Simulation summary

At the r²SCAN level, Bi2GeO5 [Cmc21] (+2% biaxial strain in the (001) plane) shows an energy relative to the unstrained cell of 6.298 meV/atom and a mean in-plane stress, positive in tension of 3.291 GPa.

At the HSE level, intermetallic Sc2RhZn [No. 225] shows an elastic constant C44 of 46.12 GPa, a Poisson's ratio (Hill average) of 0.331, a longitudinal speed of sound in a polycrystal of 5.239 km/s, a transverse speed of sound in a polycrystal of 2.632 km/s and an elastic Debye temperature of 338.0 K.